DFT results

Formula & System & Functional & Remark & Result \\
\hline
(110) face of bare molybdenum & ordered monolayer of the alkyne C10H18 (R-C≡CH → RCC* + ½ H2, R = octyl) & r2SCAN+rVV10 on rev-vdW-DF2 geometries & this kind of calculation missed its lab check & coverage Γ of lowest E per molecule (tested at 3.58, 4.09 and 4.77) 3.58 molecules/nm² \\
(111) face of bare copper & ordered monolayer of the phosphonic acid C6H7O3P (R-PO(OH)2 → RPO3* + H2, R = phenyl) & BEEF-vdW on rev-vdW-DF2 geometries & this kind of calculation missed its lab check; at one density or more, includes a rearrangement of the surface; at one density or more, without spin, though the layer may be magnetic & coverage Γ of lowest E per molecule (tested at 3.64, 4.55 and 5.21) 4.55 molecules/nm² \\
bare (0001)-oriented α-Al$_{2}$O$_{3}$ substrate & ordered monolayer of the amine C10H6F17N (R-NH2 → RNH2*, R = 1H,1H,2H,2H-perfluorodecyl) & rev-vdW-DF2 & this kind of calculation missed its lab check & coverage Γ of lowest E per molecule (tested at 2.04, 2.56 and 3.41) 2.04 molecules/nm² \\
(110) face of bare tungsten & ordered monolayer of the sulfonic acid C10H5F17O3S (R-SO3H → RSO3* + ½ H2, R = 1H,1H,2H,2H-perfluorodecyl) & optB88-vdW on rev-vdW-DF2 geometries & this kind of calculation missed its lab check & coverage Γ of lowest E per molecule (tested at 2.36, 2.83 and 3.54) 3.54 molecules/nm² \\
bare monoclinic HfO2(001) & ordered monolayer of the thiol C12H26S (R-SH → RS* + H*, R = dodecyl, H* on a surface anion) & r2SCAN+rVV10 on rev-vdW-DF2 geometries & this kind of calculation missed its lab check; at one density or more, includes a rearrangement of the surface & most favorable packing density by energy per molecule (2.53 or 3.79) 3.79 molecules/nm² \\
bare monoclinic WO$_{3}$(001) substrate & ordered monolayer of the phosphonic acid C18H39O3P (R-PO(OH)2 → RPO3H* + H*, R = octadecyl, H* on a surface anion) & rev-vdW-DF2 & this kind of calculation missed its lab check; at one density or more, protons moved, so the layer isn't quite the equation's product & most favorable packing density by energy per molecule (1.84 or 3.69) 3.69 molecules/nm² \\
(0001) face of bare ruthenium & ordered monolayer of the phosphonic acid C2H7O3P (R-PO(OH)2 → RPO3H* + ½ H2, R = ethyl) & r2SCAN+rVV10 on rev-vdW-DF2 geometries & this kind of calculation missed its lab check & coverage Γ of lowest E per molecule (tested at 3.17, 3.97 and 4.54) 4.54 molecules/nm² \\
(0001)-oriented alpha-quartz SiO$_{2}$ substrate with 9.7 geminal surface hydroxyls per nm² & ordered monolayer of the silanetriol C10H7F17O3Si (O-H* + R-Si(OH)3 → O-Si(OH)2R* + H2O, R = 1H,1H,2H,2H-perfluorodecyl) & rev-vdW-DF2 & this kind of calculation missed its lab check; the silanes aren't cross-linked & most favorable packing density by energy per molecule (2.44 or 3.25) 2.44 molecules/nm² \\
(110) face of bare tantalum & ordered monolayer of the thiol C12H26S (R-SH → RS* + ½ H2, R = dodecyl) & r2SCAN+rVV10 on rev-vdW-DF2 geometries & this kind of calculation missed its lab check & coverage Γ of lowest E per molecule (tested at 3.72, 4.35 and 5.21) 3.72 molecules/nm² \\
bare Cu$_{2}$O(111) surface & ordered monolayer of the amine C4H11N (R-NH2 → RNH2*, R = butyl) & rev-vdW-DF2 & this kind of calculation missed its lab check; a non-stoichiometric surface may be more stable; at one density or more, not every molecule is bonded to the surface; at one density or more, includes a rearrangement of the surface & most favorable packing density by energy per molecule (3.23 or 4.84) 3.23 molecules/nm² \\
bare (101) surface of anatase TiO$_{2}$ & ordered monolayer of the amine C18H39N (R-NH2 → RNH2*, R = octadecyl) & rev-vdW-DF2 & this kind of calculation missed its lab check & coverage Γ of lowest E per molecule (tested at 2.58, 3.45 and 5.17) 2.58 molecules/nm² \\